DFT results

Compound; System; Method; Remark; Total-energy difference, final state (relaxed slab, departed species at rest) minus initial state (undisturbed slab, free projectile) [eV]
bare monoclinic HfO2(-111); one impact of a neutral 15 eV Ar atom, incident along the normal, aimed at a point 0.1 Å from the highest atom, which is O, on a line that passes 0.10 Å from O at the top and 1.82 Å from Hf 0.9 Å below the top, slab at 0 K; r2SCAN; "not checked against measurements; one trajectory, not a mean"; 1.97
bare Si(100)-p(2×2) surface with asymmetric dimers; one impact of a neutral 50 eV Ar atom, incident at 75° from the normal, on a line that passes 1.56 Å from Si at the top and 1.55 Å from Si 0.7 Å below the top, slab at 0 K; PBEsol on r2SCAN geometries; "not checked against measurements; one trajectory, not a mean; too near zero to tell its sign"; -0.16